Computed values

Within r2SCAN+U+rVV10, monoclinic FeThCl$_6$ [C2/c] is found to have a mean atoms-in-molecules (AIM) basin volume for Fe of 10.9 Å³, a mean atoms-in-molecules (AIM) basin volume for Th of 20.1 Å³ and a mean atoms-in-molecules (AIM) basin volume for Cl of 31.8 Å³.
Within r2SCAN+rVV10, orthorhombic SrAl$_2$Te$_4$ [Cccm] is found to have a mean atoms-in-molecules (AIM) basin volume for Sr of 21.5 Å³, a mean atoms-in-molecules (AIM) basin volume for Al of 8.0 Å³ and a mean atoms-in-molecules (AIM) basin volume for Te of 47.7 Å³.
Within r2SCAN, rhombohedral ScInO [R$\bar{3}$m] is found to have a mean atoms-in-molecules (AIM) basin volume for Sc of 10.2 Å³, a mean atoms-in-molecules (AIM) basin volume for In of 29.1 Å³ and a mean atoms-in-molecules (AIM) basin volume for O of 13.6 Å³.
hexagonal Sc$_4$AlN$_2$S [P$\bar{6}$m2] was studied in r2SCAN, where its mean atoms-in-molecules (AIM) basin volume for Sc equals 10.3 Å³, its mean atoms-in-molecules (AIM) basin volume for Al equals 29.6 Å³, its mean atoms-in-molecules (AIM) basin volume for N equals 15.0 Å³ and its mean atoms-in-molecules (AIM) basin volume for S equals 21.7 Å³.
Within r2SCAN, Mg4Sn3 [Immm] is found to have a mean atoms-in-molecules (AIM) basin volume for Mg of 8.5 Å³ and a mean atoms-in-molecules (AIM) basin volume for Sn of 43.0 Å³.
Within r2SCAN, hexagonal KNi$_2$In$_9$ [P6/mmm] is found to have a mean atoms-in-molecules (AIM) basin volume for K of 23.2 Å³, a mean atoms-in-molecules (AIM) basin volume for Ni of 15.7 Å³ and a mean atoms-in-molecules (AIM) basin volume for In of 25.8 Å³.
monoclinic C$_4$H$_3$BrN$_2$O [P2$_1$/c] was studied in r2SCAN+rVV10, where its mean atoms-in-molecules (AIM) basin volume for C equals 8.0 Å³, its mean atoms-in-molecules (AIM) basin volume for H equals 4.5 Å³, its mean atoms-in-molecules (AIM) basin volume for O equals 18.3 Å³, its mean atoms-in-molecules (AIM) basin volume for N equals 13.4 Å³ and its mean atoms-in-molecules (AIM) basin volume for Br equals 32.8 Å³.
Ta2Rh3Ir3 [Pmmm] was studied in r2SCAN, where its mean atoms-in-molecules (AIM) basin volume for Ta equals 11.6 Å³, its mean atoms-in-molecules (AIM) basin volume for Rh equals 14.6 Å³ and its mean atoms-in-molecules (AIM) basin volume for Ir equals 16.7 Å³.
cubic Sr$_3$Rh$_4$As$_4$ [I$\bar{4}$3m] was studied in r2SCAN, where its mean atoms-in-molecules (AIM) basin volume for Sr equals 18.9 Å³, its mean atoms-in-molecules (AIM) basin volume for Rh equals 20.4 Å³ and its mean atoms-in-molecules (AIM) basin volume for As equals 22.9 Å³.
Within r2SCAN+rVV10, orthorhombic Rb$_2$LiTaTe$_4$ [Fddd] is found to have a mean atoms-in-molecules (AIM) basin volume for Rb of 31.7 Å³, a mean atoms-in-molecules (AIM) basin volume for Li of 3.8 Å³, a mean atoms-in-molecules (AIM) basin volume for Ta of 19.0 Å³ and a mean atoms-in-molecules (AIM) basin volume for Te of 54.1 Å³.
orthorhombic Sr$_3$LaIn$_2$ [Pmc2$_1$] was studied in r2SCAN, where its mean atoms-in-molecules (AIM) basin volume for Sr equals 24.5 Å³, its mean atoms-in-molecules (AIM) basin volume for La equals 33.3 Å³ and its mean atoms-in-molecules (AIM) basin volume for In equals 58.6 Å³.
Within r2SCAN+U, m = 7 monophosphate tungsten bronze W$_7$O$_{17}$(PO$_4$)$_2$ is found to have a mean atoms-in-molecules (AIM) basin volume for W of 8.8 Å³, a mean atoms-in-molecules (AIM) basin volume for P of 2.8 Å³ and a mean atoms-in-molecules (AIM) basin volume for O of 15.2 Å³.
Ca3SbN [Pm-3m] was studied in r2SCAN, where its mean atoms-in-molecules (AIM) basin volume for Ca equals 14.2 Å³, its mean atoms-in-molecules (AIM) basin volume for Sb equals 51.4 Å³ and its mean atoms-in-molecules (AIM) basin volume for N equals 19.9 Å³.
Within r2SCAN, KOs(PO4)2 [R-3] is found to have a mean atoms-in-molecules (AIM) basin volume for K of 22.1 Å³, a mean atoms-in-molecules (AIM) basin volume for Os of 10.5 Å³, a mean atoms-in-molecules (AIM) basin volume for P of 2.9 Å³ and a mean atoms-in-molecules (AIM) basin volume for O of 15.7 Å³.
Within r2SCAN, tetragonal Sc$_2$MgAl [P4/mmm] is found to have a mean atoms-in-molecules (AIM) basin volume for Sc of 14.7 Å³, a mean atoms-in-molecules (AIM) basin volume for Mg of 10.1 Å³ and a mean atoms-in-molecules (AIM) basin volume for Al of 38.4 Å³.
Within r2SCAN, Zr2CrNiIr2Al2 [P-4m2] is found to have a mean atoms-in-molecules (AIM) basin volume for Zr of 12.5 Å³, a mean atoms-in-molecules (AIM) basin volume for Cr of 13.6 Å³, a mean atoms-in-molecules (AIM) basin volume for Ni of 14.8 Å³, a mean atoms-in-molecules (AIM) basin volume for Ir of 27.4 Å³ and a mean atoms-in-molecules (AIM) basin volume for Al of 8.2 Å³.
Within r2SCAN+rVV10, monoclinic CsTl$_3$Cl$_6$ [P2$_1$/c] is found to have a mean atoms-in-molecules (AIM) basin volume for Cs of 38.5 Å³, a mean atoms-in-molecules (AIM) basin volume for Tl of 27.3 Å³ and a mean atoms-in-molecules (AIM) basin volume for Cl of 32.3 Å³.
MnRuRh4 [P4/mmm] was studied in r2SCAN, where its mean atoms-in-molecules (AIM) basin volume for Mn equals 10.2 Å³, its mean atoms-in-molecules (AIM) basin volume for Ru equals 13.4 Å³ and its mean atoms-in-molecules (AIM) basin volume for Rh equals 14.5 Å³.
monoclinic Cs$_3$PrEr$_2$Te$_6$ [C2/m] was studied in r2SCAN+rVV10, where its mean atoms-in-molecules (AIM) basin volume for Cs equals 39.9 Å³, its mean atoms-in-molecules (AIM) basin volume for Pr equals 22.3 Å³, its mean atoms-in-molecules (AIM) basin volume for Er equals 17.3 Å³ and its mean atoms-in-molecules (AIM) basin volume for Te equals 49.1 Å³.
trigonal La$_3$Cu$_8$Zn [P3m1] was studied in r2SCAN, where its mean atoms-in-molecules (AIM) basin volume for La equals 20.9 Å³, its mean atoms-in-molecules (AIM) basin volume for Cu equals 15.7 Å³ and its mean atoms-in-molecules (AIM) basin volume for Zn equals 17.4 Å³.
Within r2SCAN, hexagonal ScIr$_6$Si$_4$ [P$\bar{6}$m2] is found to have a mean atoms-in-molecules (AIM) basin volume for Sc of 10.8 Å³, a mean atoms-in-molecules (AIM) basin volume for Ir of 18.9 Å³ and a mean atoms-in-molecules (AIM) basin volume for Si of 8.6 Å³.
Ag2SnGeS4 [Ama2] was studied in r2SCAN, where its mean atoms-in-molecules (AIM) basin volume for Ag equals 21.2 Å³, its mean atoms-in-molecules (AIM) basin volume for Sn equals 24.7 Å³, its mean atoms-in-molecules (AIM) basin volume for Ge equals 12.6 Å³ and its mean atoms-in-molecules (AIM) basin volume for S equals 26.0 Å³.
LaSc3Zn2 [P4/mmm] was studied in r2SCAN, where its mean atoms-in-molecules (AIM) basin volume for La equals 35.1 Å³, its mean atoms-in-molecules (AIM) basin volume for Sc equals 15.2 Å³ and its mean atoms-in-molecules (AIM) basin volume for Zn equals 26.8 Å³.
Within r2SCAN, orthorhombic PdPtAuIn [Pmmm] is found to have a mean atoms-in-molecules (AIM) basin volume for Pd of 15.9 Å³, a mean atoms-in-molecules (AIM) basin volume for Pt of 18.7 Å³, a mean atoms-in-molecules (AIM) basin volume for Au of 18.0 Å³ and a mean atoms-in-molecules (AIM) basin volume for In of 14.0 Å³.